Computed values

suspended 5-cation-layer-thick membrane cut parallel to the (011) plane of polar orthorhombic HfO2 (Pmn2_1), 3.4 × 5.1 × 3.8 Å indexing cell, 1 HF adsorbed per 43 Å² cell on both top and bottom faces, faces labelled by as-cut polarization by PBEsol on r2SCAN+rVV10 geometries (remark: not checked against measurements) → parent-crystal ΔE vs. bulk monoclinic (P21/c) 115.1 meV per cation
amorphous In-Ga-Zn oxide (In:Ga:Zn = 1:1:4), O atom (bonded to 1 In and 3 Zn; 3.39 Å from the defect) at an O vacancy (charge +2; the missing O was bonded to 4 Zn; nearest metals Zn at 1.9 Å, Zn at 2.0 Å, Zn at 2.2 Å, Zn at 2.5 Å and Zn at 3.4 Å) by HSE06 on r2SCAN geometries (remark: such values missed their lab check; a learned potential made the glass; includes a lasting rearrangement of the glass) → ¹⁷O quadrupolar coupling constant C_Q -1.95 MHz
β-Si3N4(0001) surface with 6.0 NH2/nm² and 6.0 NH/nm², reaction N-H* + GeH4 → N-GeH3* + H2 (first ligand exchange), in-plane supercell area of 1.50 nm² by transition-state theory on HSE06-D3(BJ)//r2SCAN+rVV10 with a ωB97M-V cluster correction (remark: r2SCAN+rVV10 missed its lab check on barriers) → base-10 logarithm of the forward reaction rate (s⁻¹ per vacant site) for the gaseous reactant at 1 Torr and 100 °C -20.5, base-10 logarithm of the forward reaction rate (s⁻¹ per vacant site) for the gaseous reactant at 1 Torr and 200 °C -15.7, base-10 logarithm of the forward reaction rate (s⁻¹ per vacant site) for the gaseous reactant at 1 Torr and 300 °C -12.6, base-10 logarithm of the forward reaction rate (s⁻¹ per vacant site) for the gaseous reactant at 1 Torr and 400 °C -10.4, log10 k for the surface reaction of the adsorbed reactant (k in s⁻¹, 100 °C) -14.2, log10 k for the surface reaction of the adsorbed reactant (k in s⁻¹, 200 °C) -8.8
amorphous multicomponent oxide with In, Ga and Zn cations in a mole ratio of 2:3:1, Ga atom (bonded to 4 O at 1.83 to 1.88 Å) (the lower in coupling of 2 such), pristine structure from quench run 8 by r2SCAN with semicore states (remark: such values missed their lab check; a learned potential made the glass) → ⁷¹Ga quadrupole coupling C_Q (eQV_zz/h) -8.4 MHz
NH-terminated TiN(111) (1 ML of NH on the sites of the next N layer), surface Ti atom (bonded to 3 N, and to 2 O of the adsorbate; 0.8 Å above the adsorbate-free surface's top heavy atom) beside intact adsorbed O2, adsorption density 1.08 nm⁻² by RPBE ΔSCF on r2SCAN+rVV10 geometries (remark: its lab check passed, but had no case like this; an idealized termination; its calibration, in a metal, may not carry over; a bond of the surface opens) → Ti 2p3/2 BE (vs. EF, one-point calibration to experiment) 455.50 eV
amorphous multicomponent oxide with In, Ga and Zn cations in a mole ratio of 5:1:3, H on metal at an O vacancy holding one H (charge -1; with two electrons trapped on metals) by LAK on r2SCAN geometries (remark: such values missed their lab check, which had only other elements; a learned potential made the glass; most sites may ionize in a larger cell; most sites are probably less stable than at charge +1) → site-averaged ²H NMR quadrupolar coupling magnitude C_Q (18 sites) 0.058 MHz, lowest absolute value of C_Q(²H) across 18 sites 0.036 MHz, largest absolute ²H quadrupole coupling constant C_Q among 18 sites 0.088 MHz, standard deviation (1σ) of the magnitude of the ²H quadrupolar coupling constant C_Q over 18 sites 0.016 MHz, mean ²H abs(C_Q), 7 sites bonded to 1 In and 1 Zn 0.048 MHz, average of abs(C_Q) for hydrogen-2 over the 4 sites where it is bound to 2 Zn 0.069 MHz
O vacancy–H complex in the interface region of Al2O3 on the In-terminated (001) surface of InAs, 0.4 Å into the amorphous Al2O3 from interface 1, the upper cation-terminated (001) face of InAs against Al2O3 by hybrid DFT (HSE06) (remark: one site in one model; not checked against measurements) → detachment energy of hydrogen as a free atom, with the charge state staying at 0 2.13 eV
gaseous MoCl2(OMe), name: dichloro(methoxo)molybdenum by G0W0@ωB97X-D3(BJ)//ωB97X-D3(BJ) (remark: not checked against measurements) → ionisation energy of occupied level 7, counted from the highest, degenerate levels grouped 11.9 eV, ionisation energy of occupied level 8, counted from the highest, degenerate levels grouped 12.3 eV, ionisation energy of occupied level 9, counted from the highest, degenerate levels grouped 12.5 eV, ionisation energy of occupied level 10, counted from the highest, degenerate levels grouped 12.7 eV, ionisation energy of occupied level 11, counted from the highest, degenerate levels grouped 12.9 eV, ionisation energy of occupied level 12, counted from the highest, degenerate levels grouped 13.1 eV
orthorhombic perovskite PbZrO3 (Pbam), Zr-site Ga by DFT (r2SCAN) (remark: this charge state isn't settled) → Bader charge of the Ga atom in charge state +1 1.99 e, Bader charge of the Ga atom in charge state -1 1.99 e
a shorted capacitor of polar (Pca21) Hf0.5Zr0.5O2 (001) between W(110) electrodes, 8 cation planes thick, ordered alloy, bcc W strained to fit the film, abrupt single-domain model, polarization counted from cubic fluorite, with Ti in place of the metal of the electrode's first plane at its top interface, polarized toward the top interface by PBEsol on r2SCAN+rVV10 geometries (remark: not checked against measurements; a band edge is near the Fermi level in r2SCAN+rVV10, so carriers may spill into the film; electrons in the film probably pin an interface's barrier) → change in the top-interface n-type Schottky barrier height relative to the unmodified interface -1.49 eV
adsorbed Bi 5-mer on O-modified W(110) (2×1 adlayer, θ = 1/2, threefold-coordinated sites), not reacted with the substrate by DFT-PBEsol (remark: the same calculation in r2SCAN+rVV10 missed its lab check; the flat form isn't level) → energy of the non-flat (heaped or upright) geometry referenced to the flat-lying geometry 0.10 eV
Al2SbAs (P-4m2), Cr interstitial, chemically ordered alloy by r2SCAN+rVV10 with HSE06 band edges (remark: a lower state may be missing; a further charge may be stable) → q_max (stable charge states) 2 e, lowest stable charge state 0.00 e
first intermediate (IM1) of the aqueous MoO2(OH)-OMoO2OH + H3PO4 reaction (Mo–O cleavage, MoO3 cluster model), no further explicit waters, etchant at 1 mol/L, a path on which the metal first binds the new group; at this point: with the bond whole and a new group other than water on the metal by B3LYP-D4/C-PCM → length of the Mo–O bond to the leaving group 1.919 Å
α-cristobalite SiO2(101) with 4.9 Q³ silanols/nm², S atom (in C2H6OSSb; bonded to H and Sb) of the adsorbed product of the step O-Sb(OEt)2* + H2S → O-Sb(OEt)(SH)* + EtOH (earlier: Sb(OEt)3 binds at O-H and loses OEt as EtOH), adsorption density 0.61 nm⁻² by r2SCAN+rVV10 (remark: the product may have lower forms) → internuclear distance of the sulfur-hydrogen bond 1.35 Å, internuclear distance of the sulfur-antimony bond 2.43 Å, height along the surface normal, measured from the adsorbate-free slab's topmost heavy atom 2.6 Å
α-Bi2Te3, Bi-site Hf, under the most favourable growth conditions for the dopant, Δμ_Hf = -2.04 eV and Δμ_Bi = 0 eV relative to the elemental phases by r2SCAN+rVV10 with HSE06 band edges (remark: not checked against measurements) → formation energy E_f of the defect with charge +1 for a Fermi level at the top of the valence band -0.11 eV, formation energy for EF in the middle of the band gap 0.32 eV
Al(N(CH3)2)3 adsorbed on Al/Sc-terminated Al3Sc(111) precovered with 2.0 Me-amd per nm², 2.03 nm² cell, Me-amd: N,N'-dimethylacetamidinate by rev-vdW-DF2 → nearest-neighbor distance from adsorbate Al to surface Al 2.76 Å, d_min(Al–Sc), adsorbate Al to surface Sc 2.96 Å, d_min(N–Sc), adsorbate N to surface Sc 2.42 Å, d_min(N–Al), adsorbate N to surface Al 2.07 Å, longest Al-N bond length in the adsorbate 1.95 Å, longest C-N bond length in the adsorbate 1.47 Å